Simulation summary

We ran r2SCAN+rVV10 on Hf0.5Zr0.5O2:Ga (Pca2₁, 6.25% cation-site substitution, 1.56% of O sites vacant for charge balance) (film constrained in plane to the (001) net of the polar phase, biaxially strained by +3%, own lowest-energy orientation, alloy modeled by one Hf15Zr15Ga2O63 SQS) and found that its volume per cation site is 34.55 Å³ and its mean in-plane stress (positive if tensile) is 7.8 GPa.
When the gas-phase dissociative ionization e⁻ + PMe2(SMe) → PMe(SMe)⁺ + CH3 + 2 e⁻ is calculated with CCSD(T)//ωB97X-D3(BJ) (remark: not checked against measurements), the thermochemical threshold energy at 0 K is 9.99 eV.
We ran DD-PBE0 + transition-state theory with r2SCAN prefactors on an O vacancy holding two H in amorphous In-Ga oxide (In:Ga = 1:5) (mean over sites) (remark: a learned potential made the glass; not checked against measurements) and found that its log10 of the lowest-barrier hop's rate per second (charge 0, H moves among the metals, at 100 °C) is -0.5, its log10 of the lowest-barrier hop's rate per second (charge 0, H moves among the metals, at 250 °C) is 3.4 and its log10 of the lowest-barrier hop's rate per second (charge 0, H moves among the metals, at 400 °C) is 5.5.
We ran binary-encounter-Bethe (BEB) theory on Hartree-Fock orbitals with an ωB97M-V threshold on gaseous GaMe(NCO) (name: (isocyanato)(methyl)gallium) (remark: not checked against measurements) and found that its total electron-impact ionization cross section at 70 eV is 9.79 Å², its total electron-impact ionization cross section at 100 eV is 9.78 Å², its total electron-impact ionization cross section at 200 eV is 8.16 Å², its total electron-impact ionization cross section at 500 eV is 5.11 Å² and its total electron-impact ionization cross section at 1000 eV is 3.22 Å².
We ran r2SCAN+rVV10 on the (11-20)-oriented 180° wall in LiTaO3 (R3c) (the Y wall) and found that its wall width 2ξ of a tanh profile is 2.8 Å.
When a wurtzite AlN(0001) film sandwiched between Ti-terminated TiN(111) electrodes under short-circuit conditions (single-domain film of 12 cation layers, sharp interfaces, rocksalt TiN electrodes strained to the film lattice) is calculated with RPBE on r2SCAN+rVV10 geometries (remark: the same calculation in HSE06 missed its lab check; sensitive to spin), the electron barrier (interface that the polarization points away from) is 1.85 eV, the electron barrier (interface that the polarization points toward) is 2.17 eV, the hole barrier (interface that the polarization points away from) is 2.50 eV and the hole barrier (interface that the polarization points toward) is 2.17 eV.
When an O atom (bonded to 1 H at 0.98 Å and 2 Al at 1.76 to 1.92 Å; bonded to the added H; 5.6 Å into the amorphous Al2O3 from the interface) at interstitial H (charge +1; 5.1 Å into the amorphous Al2O3 from the interface) in a stack of amorphous SiO2 with an amorphous Al2O3 overlayer is calculated with r2SCAN ΔSCF on HSE06 geometries (remark: atoms' shifts narrowly missed their lab check; one small model of the interface; includes a wider rearrangement of the stack), the core-level O 1s binding-energy shift (relative to the same atom without the defect) is 2.46 eV.
We ran PBEsol on a vacancy on Hf's site in monoclinic HfO2 (P21/c) (charge -4) (remark: a lower structure may have been missed; this charge state may not be the stable one) and found that its distance from the vacant site to O (the nearest O) is 2.12 Å, its distance from the vacant site to O (the 2nd nearest O) is 2.16 Å, its distance from the vacant site to O (the 3rd nearest O) is 2.31 Å, its distance from the vacant site to O (the 4th nearest O) is 2.35 Å, its distance from the vacant site to O (the 5th nearest O) is 2.39 Å and its distance from the vacant site to O (the 6th nearest O) is 2.41 Å.